Calculations on YNi4Si (space group Cmmm) (with the a axis shorter than b) with RPBE + Boltzmann transport (remark: the same calculation in r2SCAN missed its lab check) yield a ρph along the a axis at 673 K of 51.5 micro-ohm cm, a b-axis phonon-limited resistivity at 673 K of 32.1 micro-ohm cm, a c-axis phonon-limited resistivity at 673 K of 40.6 micro-ohm cm and an average electrical resistivity over crystal directions at 673 K, phonon scattering only of 39.9 micro-ohm cm. Calculations on interstitial O2 in amorphous Ga-Zn-O (Ga:Zn = 2:1) (at a site next to a void, relaxing in charge state 0 to triplet O2 with one O–Zn bond of 2.44 Å and the other O not bonded to any metal) with HSE06 (remark: a learned potential made the glass; not checked against measurements, and a related check on crystals missed; one site in one model) yield a U_eff of 0.22 eV.